PBEsol run on Ga5AlAs6 in P3m1, neutral Al(As) defect (site 5 of 6), 36 atoms per supercell finished: mean outward displacement of first-shell atoms from the defect site = 0.036 Å, maximum host-atom displacement = 0.127 Å
r²SCAN run on sulvanite-type Cu3TaSe4, neutral V(Cu) defect, 32 atoms per supercell finished: mean outward displacement of first-shell atoms from the defect site = 0.018 Å, maximum host-atom displacement = 0.047 Å
PBE run on SnGe3Si2N8 in Pm, neutral Ge vacancy (site 3 of 3), 28-atom cell finished: mean outward displacement of first-shell atoms from the defect site = -0.058 Å, maximum host-atom displacement = 0.336 Å
r²SCAN run on ZnTe, neutral Te(Zn) defect, 32 atoms per supercell finished: mean outward displacement of first-shell atoms from the defect site = 0.314 Å, maximum host-atom displacement = 0.420 Å
PBEsol run on CaCo2As2 in I4/mmm, neutral As(Co) defect, 25 atoms per supercell finished: mean outward displacement of first-shell atoms from the defect site = 0.235 Å, maximum host-atom displacement = 0.595 Å
PBE+D3(BJ) run on 1T-TiS2 in P-3m1, neutral Ti vacancy, under +1.5% of biaxial strain in the (0001) plane, 27-atom cell finished: mean outward displacement of first-shell atoms from the defect site = -0.026 Å, maximum host-atom displacement = 0.087 Å
PBEsol run on beta-Si3N4, neutral V(N) defect (site 2 of 2), 28 atoms per supercell finished: mean outward displacement of first-shell atoms from the defect site = -0.092 Å, maximum host-atom displacement = 0.094 Å
PBE+D3(BJ) run on Mo4S3Se3Te2 in P3m1, neutral Se(S) defect (site 1 of 3), 36 atoms per supercell finished: mean outward displacement of first-shell atoms from the defect site = 0.042 Å, maximum host-atom displacement = 0.044 Å
PBE run on Y2Sc3InN6 in Pm, neutral N vacancy (site 6 of 6), 36-atom cell finished: mean outward displacement of first-shell atoms from the defect site = 0.018 Å, maximum host-atom displacement = 0.179 Å
r²SCAN run on CSi7 in Amm2, neutral Si vacancy (site 2 of 5), 32-atom cell finished: mean outward displacement of first-shell atoms from the defect site = -0.500 Å, maximum host-atom displacement = 1.721 Å
r²SCAN run on Hf3ZrTi2N6 in P-1, neutral V(Ti) defect, 24 atoms per supercell finished: mean outward displacement of first-shell atoms from the defect site = 0.104 Å, maximum host-atom displacement = 0.118 Å
PBEsol run on ferroelectric LiTaO3, neutral V(Li) defect, 40 atoms per supercell finished: mean outward displacement of first-shell atoms from the defect site = 0.107 Å, maximum host-atom displacement = 0.136 Å